| formula | symmetry | functional | result |
|---|---|---|---|
| Al2V4O9 | C2/c | DFT-HSE06 | max abs(m) in V atomic spheres 1.52 μB |
| Co5Mn3O16 | Cm | DFT-HSE06 | max abs(m) in Mn atomic spheres 2.59 μB; max abs(m) in Co atomic spheres 1.04 μB |
| CoMgO24P6Sn2V3 | P1, No. 1 | DFT-HSE06 | max abs(m) in Co atomic spheres 2.62 μB; max abs(m) in V atomic spheres 1.53 μB |
| BaCoFO4P | P212121, No. 19 | DFT-HSE06 | max abs(m) in Co atomic spheres 2.60 μB |
| BiMoO6Sn | P42nm, No. 102 | DFT-HSE06 | max abs(m) in Mo atomic spheres 0.51 μB |
| MnPd3O6 | Cmmm | DFT-HSE06 | max abs(m) in Mn atomic spheres 4.24 μB |
| CoO6RhSr | P1, No. 1 | DFT-HSE06 | max abs(m) in Rh atomic spheres 1.08 μB; max abs(m) in Co atomic spheres 0.85 μB; max abs(m) in O atomic spheres 0.40 μB |
| O3SrV | P-1, No. 2 | DFT-HSE06 | max abs(m) in V atomic spheres 0.69 μB |
| Na2CoH2F8 | C2/m | DFT-HSE06 | max abs(m) in Co atomic spheres 0.89 μB |
| K2CaVF6 | Fm-3m | DFT-HSE06 | max abs(m) in V atomic spheres 2.26 μB |
| Na2CuInF7 | Pnma | DFT-HSE06 | max abs(m) in Cu atomic spheres 0.83 μB |
| CoN4Na2O12 | P21/c, No. 14 | DFT-HSE06 | max abs(m) in Co atomic spheres 2.61 μB |